{"formula": "near-interface oxygen vacancy in a-Al2O3/a-InGaZn4O7", "case": "1.9 Å into the amorphous Al2O3 from interface 1, at a site bonded to 4 Al, Fermi level at the VBM of amorphous InGaZn4O7, against O2 molecules", "xc": "HISS", "remark": "one site in one model; not converged with the cell's size; a lower structure may be missing; not checked against measurements", "formation energy, charge state +2 [eV]": -2.91}
{"formula": "(101) surface of α-cristobalite SiO2 with 4.9 F/nm²", "case": "reaction Si* + F* + Hdmae(g) → Si(dmae)* + HF(g) (dmae = 2-dimethylaminoethoxide) at a top Si atom (originally bonded to 3 O and 1 F), 1.63 nm² cell", "xc": "ωB97M-V//r²SCAN+rVV10", "remark": "not checked against measurements", "ligand-uptake reaction energy [eV]": -0.16}
{"formula": "isolated Mo adatom on W(211)", "xc": "transition-state theory on PBEsol", "remark": "the same calculation in r2SCAN+rVV10 missed its lab check on barriers; the prefactor is assumed, and may be tenfold off", "site-exchange rate per path with a top-layer atom, 25 °C [s⁻¹]": 8.4e-20, "site-exchange rate per path with a top-layer atom, 100 °C [s⁻¹]": 1.8e-13, "site-exchange rate per path with a top-layer atom, 250 °C [s⁻¹]": 3.1e-06, "site-exchange rate per path with a top-layer atom, 400 °C [s⁻¹]": 0.031}
{"formula": "interstitial H in amorphous In-Ga-Zn oxide (In:Ga:Zn = 1:3:6)", "case": "154-atom sample no. 6", "xc": "HSE06 + transition-state theory with r²SCAN prefactors", "remark": "a learned potential made the glass; the activation energy is too high, to judge by measurements", "log₁₀(D / cm² s⁻¹) in charge state +1 at 100 °C": -14.1, "log₁₀(D / cm² s⁻¹) in charge state +1 at 200 °C": -11.4, "log₁₀(D / cm² s⁻¹) in charge state +1 at 300 °C": -9.7, "log₁₀(D / cm² s⁻¹) in charge state +1 at 400 °C": -8.5}
{"formula": "neutral complex [MoOF2(OH)(H2O)2] in water", "case": "distorted octahedral, doublet", "xc": "ωB97M-V/SMD//B3LYP-D4 with no outer waters", "remark": "a structure keeps a stray imaginary mode", "net atomic charge of molybdenum from intrinsic atomic orbitals [e]": 1.88, "IAO charge per coordinated F (avg.) [e]": -0.60, "IAO group charge averaged over the water ligands [e]": 0.16, "IAO partial charge of the OH ligand [e]": -0.46, "intrinsic atomic orbital (IAO) partial charge of the oxo ligand [e]": -0.54, "max q_IAO(H) [e]": 0.451}
{"formula": "gaseous TaF5(NHMe2)⁻", "case": "doublet, anion of: (dimethylamine)pentafluorotantalum", "xc": "ωB97X-D3(BJ)", "ZPVE [eV]": 2.861}
{"formula": "wurtzite gallium nitride", "case": "Ta interstitial defect (Ta_i)", "xc": "r2SCAN", "remark": "the guest may have taken a host atom's site", "nearest-neighbour Ta–N distance, charge state +4 [Å]": 1.96, "nearest-neighbour Ta–N distance, charge state +3 [Å]": 1.97, "nearest-neighbour Ta–N distance, charge state +2 [Å]": 2.00}
{"formula": "copper", "sg": "Fm-3m, #225", "case": "(111) cleavage through a layer of substitutional Ir on Cu sites, 4.52 Ir per nm² or 1 per 4 primitive cells of the plane, neutral cell, cut between atomic planes 2.06 Å apart, with Ir on the relaxed surface after cleaving", "xc": "r2SCAN", "Ir Bader charge [e]": -0.65, "closest Ir-Cu contact [Å]": 2.516, "height of iridium relative to the outermost substrate atom [Å]": -0.10}
{"formula": "[Cu(H2O)6]²⁺ + C2H3N3 ⇌ [Cu(C2H3N3)(H2O)5]²⁺ + H2O in water", "case": "ligand, in any protonation state: 1,2,4-triazole", "xc": "ωB97M-V/SMD//B3LYP-D4 with 12 explicit outer waters", "remark": "this method missed its lab check; the method's mean absolute error on like measurements is 1.8 log units", "log₁₀ K_bind (25 °C)": 3.3, "Δ_rG⦵(25 °C) [kJ mol⁻¹]": -18.9}
{"formula": "Mo(110) (clean surface)", "case": "ordered monolayer of the phosphonic acid C11H25O4P (R-PO(OH)2 → RPO3H* + ½ H2, R = 11-hydroxyundecyl)", "xc": "rev-vdW-DF2", "remark": "this kind of calculation missed its lab check", "packing density with the lowest energy per molecule among 3.58, 4.09 and 4.77 [molecules/nm²]": 4.77}
{"formula": "indium gallium oxide (amorphous, 1 In per 1 Ga)", "case": "O atom (bonded to 1 In and 2 Ga; 3.63 Å from the defect) at interstitial H (charge -1; as H on metal; nearest metals In at 1.8 Å, Ga at 2.3 Å, Ga at 2.9 Å, In at 3.0 Å and Ga at 3.2 Å)", "xc": "r2SCAN", "remark": "not checked against measurements; a learned potential made the glass; usually not the lowest form at this charge; without the cell's charged background, about 0.2 eV higher per unit of positive charge; with the core hole its sign may differ", "initial-state ΔBE(O 1s) vs. the O mean in the defect-free film [eV]": -0.12, "initial-state O 1s core-level binding energy shift relative to the same atom in the defect-free structure [eV]": -0.03}
{"formula": "freestanding HfO2 membrane with (010) faces and 8 cation layers, derived from the monoclinic P21/c polymorph", "case": "bare", "xc": "r²SCAN on r²SCAN+rVV10 geometries", "remark": "not checked against measurements", "surface energy (mean of both faces) [J/m²]": 1.58, "ΔE vs. bulk monoclinic (P21/c) [meV per cation]": 325.8, "absolute value of the vacuum-level discontinuity across the film [eV]": 0.00}
{"formula": "disilicon dinitride oxide", "sg": "Cmc21, #36", "case": "H interstitial defect adjacent to a N-site vacancy (H_i–V_N), charge -2, atom: N with 3 Si at 1.68 to 1.93 Å, 2.5 Å from the defect", "xc": "HSE06 ΔSCF on r²SCAN geometries", "remark": "such values missed their lab check", "N 1s BE shift vs. pristine crystal [eV]": -2.49}
{"formula": "H atom transfer from adsorbed SiH3 to the Si-terminated (112) surface of tetragonal MoSi2, leaving SiH2*", "xc": "harmonic transition-state theory on optB88-vdW//rev-vdW-DF2", "remark": "the same calculation in rev-vdW-DF2 missed its lab check on barriers; the saddle has no imaginary mode on a rigid slab", "log10 of the forward rate coefficient in s⁻¹ at 200 °C": 7.5, "log10 of the forward rate coefficient in s⁻¹ at 300 °C": 8.2, "log10 of the forward rate coefficient in s⁻¹ at 400 °C": 8.7, "lg(k_rev/s⁻¹) at 300 °C, site-normalised, unit coverages": 6.6}
{"formula": "As + Se system (two neutral atoms in free space)", "case": "lowest electronic state found, classical scattering by the repulsive part of the potential, by centre-of-mass energy", "xc": "scalar-relativistic CCSD(T)", "remark": "not checked against measurements", "momentum-transfer cross section at 100 eV [Å²]": 4.06, "momentum-transfer cross section at 300 eV [Å²]": 2.50}
{"formula": "Σ9 (114)[1-10] symmetric tilt grain boundary in rock-salt TiC", "xc": "LAK + Landauer transport", "remark": "the same calculation in r2SCAN missed its lab check on pure metals' clean boundaries", "specific resistance [fΩ m²]": 6.97, "average electron reflection coefficient [%]": 69.2, "Landauer G/A [×10¹⁵ S/m²]": 0.09921}
{"formula": "gaseous ScCl2(SH)", "case": "name: dichloro(sulfanyl)scandium", "xc": "ωB97X-D3(BJ)", "Hirshfeld charge on Sc [e]": 0.66, "net charge on each Cl atom from Hirshfeld population analysis [e]": -0.24, "Hirshfeld (stockholder) charge of the sulphanyl (SH) ligand [e]": -0.17}
{"formula": "Zr3Ga5", "sg": "Cmcm", "case": "r2SCAN structure, axes b < a < c", "xc": "r2SCAN", "G/A (ballistic) across (111) [×10¹⁵ S/m²]": 0.323}
{"formula": "gaseous SiF2(NEtMe)", "case": "name: (ethylmethylamido)difluorosilicon", "xc": "ωB97M-V without VV10//ωB97X-D3(BJ)", "remark": "not checked against measurements", "mean static electronic polarizability volume α′ [Å³]": 11.4}
{"formula": "interstitial Y in amorphous Ta36Si14N50", "case": "relaxed from the largest voids, mean over sites", "xc": "RPBE on r²SCAN geometries", "remark": "the same calculation in r2SCAN missed its lab check; a learned potential made the glass; the glass settled further at some sites; other atoms move most in some hops; single hops understate the barrier to diffusion", "single-hop diffusion barrier, easiest hop [eV]": 2.38, "formation energy of the saddle-point configuration of the lowest-barrier hop, with μ_Y = E(bulk Y) [eV]": 0.65}
{"formula": "polar orthorhombic (Pca21) Hf0.5Zr0.5O2 with Ga on 6.25% of the cation sites and compensating vacancies on 1.56% of the O sites", "case": "stress-free, one quasi-random Hf15Zr15Ga2O63 cell, single domain, axis 1 the long one and 3 along the polarization as counted from fluorite", "xc": "r2SCAN", "remark": "not checked against measurements", "elastic tensor component C44 [GPa]": 75, "elastic tensor component C55 [GPa]": 62, "elastic tensor component C66 [GPa]": 101}
{"formula": "wurtzite aluminum nitride", "sg": "P63mc, #186", "case": "O substitutional on N (O_N), in its lowest form at each charge", "xc": "DD-r²SCAN", "remark": "not checked against measurements", "charge-state -1 relaxation volume, Fermi level pinned to the valence band edge [Å³]": 5.1, "V_rel (q = -1, E_F = CBM) [Å³]": -2.0, "linear strain dependence of the formation energy under in-plane biaxial tension on (001), defect charge -1, Fermi level pinned at the valence band edge [meV/%]": -162, "strain derivative of the defect formation energy for uniaxial stress along [100] (tensile strain positive), charge state -1, E_F at the VBM, minimum over defect orientations [meV/%]": -74, "strain coefficient of the formation energy (tension positive) for uniaxial loading along [100] with free lateral relaxation, most positive over orientations, charge -1, Fermi level at E_V [meV/%]": -26}
{"formula": "Mg/Nb co-doped rocksalt GaN with 25% Mg and 12.5% Nb on the cation sites", "case": "stress-free, one quasi-random Ga30Mg12Nb6N48 cell", "xc": "HSE06 on r²SCAN+rVV10 geometries", "remark": "the same calculation in r2SCAN+rVV10 missed its lab check", "energy difference from the wurtzite phase, E − E_wurtzite [meV per formula unit]": 441.6}
{"formula": "Ge + I system (two neutral atoms in free space)", "case": "lowest electronic state found, the interaction energy over the bare nuclei's repulsion", "xc": "scalar-relativistic r²SCAN", "remark": "not checked against measurements", "Coulomb screening function at an internuclear distance of 1.3 Å": 0.00290, "Coulomb screening function at an internuclear distance of 1.4 Å": 0.00207, "Coulomb screening function at an internuclear distance of 1.5 Å": 0.00145, "Coulomb screening function at an internuclear distance of 1.6 Å": 0.000970, "Coulomb screening function at an internuclear distance of 1.8 Å": 0.000332, "Coulomb screening function at an internuclear distance of 2 Å": -2.65e-05}